slab model of the orthorhombic Pca21 HfO2 (111) surface (free-standing, 5 cation layers), polar axis [001], HCl-covered surfaces (1 HCl/45 Å² each) by one-shot HSE06 on r²SCAN+rVV10 orbitals and geometries (remark: not checked against measurements; sensitive to the arrangement of H) => IE shift vs. bare film (from bulk E_v, avg. of both faces) 0.65 eV
BOC(CH3)(CHC(CH3)(O)) adsorbed on the Ru(10-11) surface by rev-vdW-DF2 => smallest bond length between B of the adsorbate and Ru of the surface 2.20 angstrom, smallest bond length between C of the adsorbate and Ru of the surface 2.14 angstrom, smallest bond length between O of the adsorbate and Ru of the surface 2.13 angstrom, intramolecular B–O bond length of the adsorbed species 1.40 angstrom, longest oxygen-carbon bond length in the adsorbate 1.45 angstrom, max. C-C bond length (adsorbate) 1.51 angstrom
a-InGaZnO4 model prepared by cooling at 270 K/ps, O atom (bonded to 1 Ga and 2 Zn; 3.47 Å from the defect) at interstitial H (charge +1; as a hydroxyl; nearest metals Ga at 2.3 Å, Zn at 2.5 Å, Zn at 2.6 Å, Ga at 2.6 Å and Zn at 2.8 Å) by r²SCAN (remark: such values missed their lab check; a learned potential made the glass; includes a lasting rearrangement of the glass) => ¹⁷O quadrupolar coupling constant C_Q 4.30 MHz, EFG asymmetry parameter η 0.68
amorphous oxide with a metal composition of In:Ga:Zn = 1:1:2, In atom (bonded to 5 O at 2.05 to 2.28 Å), quenched structure 5, no defects by HSE06 on r²SCAN geometries (remark: such values missed their lab check, which had only other elements; a learned potential made the glass) => C_Q (e²qQ/h) of ¹¹⁵In 318 MHz
α-cristobalite SiO2(101) with 4.9 single silanols per nm², C atom (in C8H24N4Ta; bonded to 3 H and N; one of 8 alike) of the adsorbed product of the step O-H* + Ta(NMe2)5 → O-Ta(NMe2)4* + HNMe2, coverage 0.61 per nm² by r²SCAN ΔSCF on r²SCAN+rVV10 geometries (remark: not checked against measurements; the product may have lower forms) => core-level C 1s binding-energy shift (relative to C bonded to 3 H and N in gaseous Ta(NMe2)5) 0.46 eV, initial-state part of the C 1s shift (relative to C bonded to 3 H and N in gaseous Ta(NMe2)5) 0.89 eV, final-state (screening) part of the C 1s shift (relative to C bonded to 3 H and N in gaseous Ta(NMe2)5) -0.43 eV
diamond cubic Si (space group Fd-3m), complex formed by an interstitial C atom and an interstitial O atom, charge +1, spin 1/2, about Cs symmetry, nucleus: C with 3 Si at 1.79 to 1.82 Å, part of the defect and with the most spin by r²SCAN on HSE06 geometries (remark: sensitive to the k-mesh; rough, as it's sensitive to the k-mesh; in a test radical the isotropic part was over 25% off the all-electron value) => isotropic HFCC for ¹³C 87.5 MHz, ¹³C anisotropic hyperfine parameter b (A∥ = a + 2b) 46.8 MHz
CH3CH2CH2CH3 adsorbed on Mo/Si-terminated tetragonal MoSi2(110) by r²SCAN+rVV10//rev-vdW-DF2 (remark: the same calculation in rev-vdW-DF2 missed its lab check) => surface binding energy of the adsorbate, E_b (negative if bound) -0.61 eV, formation energy relative to CH4(g) and H2(g) 1.60 eV
initially unpassivated aluminum (100) surface with hydrogen adsorbed to an areal density of 3.1 atoms/nm², removal of one surface atom as AlH3(g), periodic surface cell, 1.27 nm² in area by rev-vdW-DF2//r²SCAN+rVV10 (remark: not checked against measurements; an upper bound) => removal energy at the easiest site found, with any ligands taken from the surface 1.67 eV
Si substituting for Mo at the Σ9 (114)[1-10] symmetric tilt grain boundary in bcc Mo, coverage of 1 Si per 0.21 nm² of grain boundary, strained in tension perpendicular to the boundary at 0 K without Poisson contraction, 36-site bicrystal supercell with a smallest lateral dimension of 4.5 Å and boundaries separated by 14 Å by r²SCAN (remark: not checked against measurements; too small to tell from the scatter between runs) => theoretical tensile strength change compared with the solute-free boundary -4.0 %
OH-covered Cu2O(100) (5.6 bridging OH per nm²), a model for native Cu oxide, reaction MoOCl4 → MoOCl3* + Cl*, 1.43 nm² of surface per supercell by HSE06-D3(BJ)//r²SCAN+rVV10 (remark: not checked against measurements) => reaction energy with the products still adsorbed, referenced to the separated reactants -2.25 eV
gaseous dmap, name: 1-dimethylamino-2-propoxyl radical by ωB97M-V//ωB97X-D3(BJ) (remark: not checked against measurements) => ionisation energy (vertical) 8.11 eV, first adiabatic ionization energy (cation relaxes to a rearranged structure) 4.77 eV, EA_vert 1.55 eV, anion VDE 2.06 eV
zinc-blende InP (space group F-43m), Sn on In's site, charge +1, no free-carrier scattering by HSE06 (partly with r²SCAN force constants) + T-matrix and Boltzmann transport (remark: the same calculation in r2SCAN missed its lab check on dopants that give free carriers; the defect's scattering is probably a little low) => phonon thermal conductivity at 300 K and a defect density of 1 × 10¹⁷ cm⁻³ 71.7 W/m-K, lattice thermal conductivity at 300 K for a defect concentration of 1 × 10¹⁸ cm⁻³ 71.6 W/m-K, κ_L at 300 K with 1 × 10¹⁹ defects/cm³ 70.1 W/m-K, κ_L at 300 K with 1 × 10²⁰ defects/cm³ 60.0 W/m-K, phonon thermal conductivity at 300 K and a defect density of 1 × 10²¹ cm⁻³ 33.8 W/m-K
AlMe2(OiPr) adsorbed on amorphous Al2O3 with 7.2 OH per nm², coverage 0.90 per nm², intact by r²SCAN+rVV10 (remark: not checked against measurements; one small patch, and a learned potential made the glass; counts from the monomer, though the vapour can be largely dimers; the surface is metastable, as it has a lower form; a bond of the surface opens) => adsorption energy, negative when adsorption is favourable -2.58 eV
In2O3 in the amorphous phase, O atom (neighbours In at 2.11 Å (which has 5 O), In at 2.22 Å (6 O), In at 2.23 Å (6 O), In at 2.26 Å (6 O)), defect-free, melt-quenched sample 1, broadened by 1 eV, energy scale aligned to the experimental peak of ZnO by r²SCAN with a full core hole (remark: such values missed their lab check; a learned potential made the glass) => O K-edge absorption onset at a cross section of 0.25 Mb 531.41 eV, O K-edge absorption centroid position in the 528–548 eV window 538.33 eV, 1st peak energy in O K-XANES (of 2 peaks) 533.0 eV, absorption peak position E_peak at the O K edge (peak 2 of 2) 537.2 eV
the gas-phase reaction GeMe3Et → GeMe3 + Et by a collision-limit estimate on r²SCAN-D4//PBE0-D3(BJ) (remark: not checked against measurements) => maximum possible log10 k∞ at 200 °C, k∞ in s⁻¹ -12.5, maximum possible log10 k∞ at 300 °C, k∞ in s⁻¹ -6.9, maximum possible log10 k∞ at 400 °C, k∞ in s⁻¹ -3.0